compound; case; functional; remark; stable charge across the gap of amorphous In3GaZn2O8 [e]
H interstitial near the amorphous Al2O3/amorphous In3GaZn2O8 interface; 0.5 Å from interface 1 in a-In3GaZn2O8, bonded to 1 O for q = +1 and to 1 Ga + 1 Zn for q = -1; HSE06; "one site in one model; shallow levels aren't counted"; 1
an O vacancy near the interface of amorphous HfO2 on amorphous In3GaZn2O8; 0.1 Å into the amorphous HfO2 from interface 2, at a site bonded to 2 Hf + 1 Zn; r²SCAN; "one site in one model; shallow levels aren't counted; a nearby site is lower; a lower state of another sort isn't counted; a lower structure may be missing"; 2